[SOGGA] Ni6SnSe2 (I4mm) (remark: doubtful: it includes the strain energy of another functional's geometry): formation energy from the elements = -0.28 eV atom⁻¹
[hybrid DFT (HSE06)] Zn3S2Te (Imm2): formation energy from the elements = -0.81 eV atom⁻¹
[PET-MAD-S 1.6 (machine-learned potential)] I6RbTl2Y (R3, rhombohedral): formation energy from the elements = -1.45 eV atom⁻¹
[PET-MAD-S 1.6+D3(BJ) (machine-learned potential)] AlIn5Ga2Te4Se4 (Pm): formation energy from the elements = -0.53 eV atom⁻¹
[DFT (PBEsol)] Pd3Ti4V (P4/mmm, tetragonal): formation energy from the elements = -0.42 eV atom⁻¹
[DFT (r2SCAN)] CoFeGa4Ru2 (I4mm, tetragonal) (remark: doubtful): formation energy from the elements = -0.20 eV atom⁻¹
[DFT (PBEsol)] As4Ga3In3P2 (C222, orthorhombic): formation energy from the elements = -0.25 eV atom⁻¹
[SCAN+rVV10] B19 AuTi (Pmma, orthorhombic) (remark: doubtful: it includes the strain energy of another functional's geometry): formation energy from the elements = -0.67 eV atom⁻¹
[MS-B86bl] AuInPd (R-3m, rhombohedral) (remark: doubtful: it includes the strain energy of another functional's geometry): formation energy from the elements = -0.27 eV atom⁻¹
[DFT (r2SCAN)] Cl6MoNa2 (P-31m, trigonal): formation energy from the elements = -1.51 eV atom⁻¹; vs experiment: Cl6MoNa2 (phase not stated): formation enthalpy = -1372 kJ/mol, or -1.58 eV/atom
[DFT (r2SCAN)] AgAl3CoNi (I4/mmm, tetragonal): formation energy from the elements = -0.39 eV atom⁻¹
[DFT (PBEsol)] PdNiGe (P-62m): formation energy from the elements = -0.48 eV atom⁻¹
[MACE-MPA-0 (machine-learned potential)] Ba3Pd4Zn4 (I-43m): formation energy from the elements = -0.48 eV atom⁻¹
[hybrid DFT (HSE06)] CrGaIrRu (F-43m, cubic) (remark: not the ground state; doubtful: it includes the strain energy of another functional's geometry): formation energy from the elements = -0.46 eV atom⁻¹
[PBEsol+D3(BJ)] GaIn5Se5Te (Cm, monoclinic), 2D sheet, layer count 1 (remark: doubtful: it includes the strain energy of another functional's geometry): formation energy from the elements = -0.29 eV atom⁻¹
[SCAN+rVV10] AgAu2Se4V (P-42m, tetragonal): formation energy from the elements = -0.28 eV atom⁻¹
[DFT-LDA] LaSeTeTl (R3m, rhombohedral) (remark: doubtful: it includes the strain energy of another functional's geometry): formation energy from the elements = -1.19 eV atom⁻¹
[r2SCAN+D3(BJ)] FInSe (C2/m, monoclinic): formation energy from the elements = -1.60 eV atom⁻¹
[SG4] AgIn3La3Rh2 (P-62m, hexagonal) (remark: doubtful: it includes the strain energy of another functional's geometry): formation energy from the elements = -0.62 eV atom⁻¹
[DFT-LDA] AgO2Pt (P2/m, monoclinic): formation energy from the elements = -0.61 eV atom⁻¹
[BEEF-vdW] Ge2Sc7Te2 (Imm2, orthorhombic) (remark: doubtful: it includes the strain energy of another functional's geometry): formation energy from the elements = -0.77 eV atom⁻¹
[rev-vdW-DF2] Bi3SbAs4Se4 (Cm): formation energy from the elements = -0.12 eV atom⁻¹
[BEEF-vdW] Ge3Y2 (Immm, orthorhombic) (remark: doubtful: it includes the strain energy of another functional's geometry): formation energy from the elements = -0.72 eV atom⁻¹
[PET-OMat-S (machine-learned potential)] ZrSnTe10 (Amm2) (remark: doubtful: it includes the strain energy of another functional's geometry): formation energy from the elements = -0.21 eV atom⁻¹